- CuGa2PS2 in #119: DFT-HSE06 electron effective mass 0.20 electron masses
- Li2Al2SiS6 in Cc: DFT-r2SCAN electron effective mass 0.42 electron masses
- sodium monoxide (Na2O) in #136: DFT-PBEsol electron effective mass 0.28 electron masses
- C6H4N2O in #14, at 0.5 GPa: r²SCAN+D3(BJ) (remark: doubtful: the result may have an error that comes from the set-up or the analysis) electron effective mass 8.44 electron masses
- C14H10N4O4 in #2, -1.6% uniaxial strain along [100]: DFT-r2SCAN electron effective mass 3.49 electron masses
- Mg3GeZn3O7 in R3m: DFT-r2SCAN (remark: doubtful) electron effective mass 0.86 electron masses
- B4CCl6O in #160, +4.5% shear strain between [11-20] and [0001]: r²SCAN+D3(BJ) (remark: doubtful: two programs disagree under rVV10) electron effective mass 2.87 electron masses
- In3IrO6 in R-3: DFT-r2SCAN (remark: doubtful: the gap is so narrow that the bands may be inverted) electron effective mass 0.37 electron masses
- Y2Si2O7 in P21/m, +0.5% biaxial strain in the (010) plane: DFT-PBEsol electron effective mass 0.47 electron masses
- S2Se2SnZr in #8: DFT-r2SCAN (remark: doubtful: the gap is so narrow that the bands may be inverted) electron effective mass 0.46 electron masses
- S3Se2SnZn4 in #44: DFT-PBEsol (remark: doubtful) electron effective mass 1.38 electron masses
- As5P, sheet: DFT-PBEsol (remark: doubtful: the gap is so narrow that the bands may be inverted) electron effective mass 0.20 electron masses